Co(CO)3(NO)/Si-terminated CoSi2(111) with an Co precoverage of 5.4 nm⁻², simulation cell of 1.12 nm² in the surface plane by r2SCAN+rVV10//rev-vdW-DF2 (remark: the same calculation in rev-vdW-DF2 missed its lab check on clean surfaces; may include the slab's own magnetism; an adsorbed state may be short-lived; it may split as it lands) -> adsorption energy (negative values indicate binding) -2.95 eV
B-Nb2O5 in C2/c, Ba on Nb's site by r2SCAN -> minimum Ba–O interatomic distance in charge state +3 2.49 Å, displacement of Ba from the lattice site in charge state +3 0.62 Å, minimum Ba–O interatomic distance in charge state +1 2.44 Å, displacement of Ba from the lattice site in charge state +1 0.67 Å, minimum Ba–O interatomic distance in charge state 0 2.43 Å, displacement of Ba from the lattice site in charge state 0 0.65 Å
O diffusion along the coincidence interface of Cu(111) with two sheets of graphene, matched at 12:13 surface cells, rotated by 16.1°, graphene strained by -1.5% and -1.5% by r2SCAN+rVV10 (remark: the same calculation in r2SCAN missed its lab check; an idealized interface) -> solute segregation energy from the preferred site in bulk copper (negative for binding) -1.73 eV
amorphous In-Ga-Zn-O (In:Ga:Zn = 1:1:4), O atom (bonded to 4 Zn; 3.12 Å from the defect) at interstitial H (charge -1; as a hydroxyl; nearest metals Zn at 2.5 Å, Zn at 2.7 Å, Zn at 2.8 Å, Zn at 2.8 Å and Ga at 3.0 Å) by LAK on r2SCAN geometries (remark: such values missed their lab check; a learned potential made the glass; metals trap two of the electrons, and in HSE06 such forms are almost never as stable as charge +1) -> ¹⁷O quadrupole coupling constant (C_Q) -2.18 MHz
transition state of the gas-phase abstraction Ti(CH3CH(CH3)O)4 + OH → Ti(CH3CH(CH2)O)(CH3CH(CH3)O)3 + H2O, reaction path with 2S+1 = 2 by ωB97X-D3(BJ) -> bond-breaking C···H distance 1.22 Å, Mayer bond index of the breaking C···H bond 0.67, d(O–H) of the forming bond 1.31 Å, Mayer bond order of the developing oxygen–hydrogen bond 0.39
pyridine adsorbed on hydroxylated monoclinic ZrO2(001), with 7.5 bridging OH per nm², undissociated, 0.93 molecules/nm² by r2SCAN+rVV10 (remark: not checked against measurements) -> E_ads (negative for stable adsorption) -1.07 eV
amorphous InGaO_x (In/Ga = 1/1), O atom (bonded to 2 In and 1 Ga; to 2 In and 2 Ga without the defect; 2.66 Å from the defect) at an O vacancy (charge +2; the missing O was bonded to 2 In and 2 Ga; nearest metals Ga at 2.0 Å, Ga at 2.1 Å, In at 2.4 Å, In at 2.5 Å and Ga at 3.2 Å) by HSE06 on r2SCAN geometries (remark: such values missed their lab check; a learned potential made the glass) -> ¹⁷O quadrupole coupling constant (C_Q) 5.63 MHz
CoSi in P213, B trapped at a vacancy of Si, B next to 7 Co and 6 Si by PBEsol on rescaled r2SCAN geometries (remark: not checked against measurements) -> binding energy Eb between the vacancy and the B interstitial (zero-point vibrations omitted, positive if binding is favourable) 4.20 eV, trapping energy of interstitial boron at the vacancy (positive if trapping is favourable, including r2SCAN zero-point energy) 4.27 eV